First-principles data

Formula, Space group, Method, Remark, Energy of mixing from HfZr2S6 and HfMo2S6 in the P-31m structure [meV/atom]
HfZrMoS₆, P312, DFT (LDA), doubtful: it includes the strain energy of another functional's geometry, 55.99